ScMgZr₂O (P4/mmm) by r2SCAN meta-GGA → ΔH_f -1.19 eV/atom
Sr₂Ca₆Ru (Fm3̄m) by r2SCAN meta-GGA → ΔH_f 0.04 eV/atom